## alpha-PbAlO(BO3)
HSEsol results
elastic constant C33: 152 GPa
elastic constant C44: 94.9 GPa
elastic constant C66: 65.2 GPa